Simulation summary

compound  theory  remark  result
Cmcm MgTi2O5(023) on Cmcm Ta3N5(023)  r2SCAN+rVV10  -  work of separation 2.48 J/m²; shortest distance across 1.95 Å; interface dipole -0.70 eV
film of cubic HfO2 (110) on ZrCoBi (110)  r2SCAN+rVV10  -  work of separation 1.73 J/m²; shortest distance across 1.96 Å; interface dipole -1.49 eV
P42/mnm MgF2(101) on I41/a BaMoO4(101)  r2SCAN+rVV10  -  work of separation 0.61 J/m²; shortest distance across 2.13 Å; interface dipole 2.38 eV
film of NbIr3 (110) on NiSi2 (110)  r2SCAN+rVV10  -  work of separation 4.93 J/m²; shortest distance across 2.49 Å; contact potential 0.01 eV
Pa-3 MgSe2(100) on P-3m1 Er2O2Se(0001)  r2SCAN+rVV10  -  work of separation 0.42 J/m²; shortest distance across 2.53 Å; interface dipole 0.14 eV
film of WN (10-12) on tetragonal BaTiO3 (100)  r2SCAN+rVV10  this method failed a lab check: work of separation  work of separation 2.99 J/m²
Pbam Bi2Al4O9(100) on F-43m InSb(110)  r2SCAN+rVV10  -  work of separation 0.16 J/m²; shortest distance across 3.46 Å; interface dipole -0.14 eV
Fddd TiSi2(111) on Cmce Ba5Sb4(001)  r2SCAN+rVV10  this method failed a lab check: work of separation  work of separation 0.92 J/m²
Fm-3m Rh(111) on P21/m V2O5(001)  r2SCAN+rVV10  this method failed a lab check: work of separation  work of separation 1.10 J/m²
film of InP (110) on CaIn2P2 (10-10)  r2SCAN+rVV10  -  work of separation 0.40 J/m²; shortest distance across 2.55 Å; interface dipole 0.66 eV
film of tetragonal MoO2 (100) on SiB3 (010)  r2SCAN+rVV10  this method failed a lab check: work of separation  work of separation 2.39 J/m²
film of NbSi2 (0001) on Zn (0001)  r2SCAN+rVV10  -  work of separation 2.10 J/m²; shortest distance across 2.43 Å; contact potential -0.22 eV